compound; symmetry; case; functional; remark; energy of substitution [eV]
hexagonal ordered Hf₂Se₀.₅S₀.₅; No. 187; N atom occupying a S lattice site, 1 in 4; DFT-PBEsol; -; 1.00
monoclinic ordered Sn₀.₁₂₅Ge₀.₅₆₂₅Si₀.₃₁₂₅; No. 8; Bi atom occupying a Ge lattice site (site 2 of 9), 1 in 27; DFT (LDA); -; 1.46
WC-type NbN; P-6m2; Cd substituting for Nb, 1 in 18; OFR2; doubtful: it includes the strain energy of another functional's geometry; 5.19
orthorhombic CaTi₂O₄; No. 63; Sb atom occupying a Ca lattice site, 1 in 6; PET-OMat-S (machine-learned potential); -; 6.59
tetragonal Mg₄Au₃Ga; No. 123; Si atom occupying a Ga lattice site, 1 in 4; DFT-HSE06; doubtful: it includes the strain energy of another functional's geometry; 0.83
InGa5Sb6; P2; Sn substituting for Sb (next to 3 Ga and 1 In), 1 in 12; DFT-r2SCAN; doubtful; 0.71
hexagonal Bi₂Ge₃O₉; No. 176; Re atom occupying a Bi lattice site, 1 in 4; DFT-PBEsol; -; 4.19
rhombohedral CsRb₂Au₃As₂; No. 166; Ag atom occupying an Au lattice site, 1 in 12; PET-OMat-S (machine-learned potential); -; 0.38
tetragonal Sc₂VRh₅B₂; No. 127; Zr atom occupying a vanadium lattice site, 1 in 4; r²SCAN+rVV10; doubtful: it includes the strain energy of another functional's geometry; -0.77
hexagonal HfTa₂Nb₃N₆; No. 187; Zr atom occupying a Ta lattice site, 1 in 8; N12; doubtful: it includes the strain energy of another functional's geometry; -1.05
delta-Al₃Ni₂; No. 164; Co atom occupying a Ni lattice site, 1 in 18; r²SCAN+rVV10; -; 0.56
cooperite (platinum(II) sulfide); -; Rh atom occupying a Pt lattice site, 1 in 16; DFT-r2SCAN; -; 0.48
Ba2HfNbO6; I4/mmm; F substituting for O, 1 in 18; DFT-r2SCAN; -; 0.94
tetragonal ordered Cd₀.₂Zn₀.₈S₀.₈Se₀.₂; No. 119; I atom occupying a Se lattice site, 1 in 5; DFT-HSE06; doubtful: it includes the strain energy of another functional's geometry; 2.38
Mg2Si2P3As; C2; Te substituting for P (site 2 of 2), 1 in 12; SevenNet-0+D3(BJ) (machine-learned potential); -; 0.24
rhombohedral ordered Sr₂NBr₀.₅I₀.₅; No. 166; O atom occupying a N lattice site, 1 in 8; MS-PBEl; doubtful: it includes the strain energy of another functional's geometry; -2.61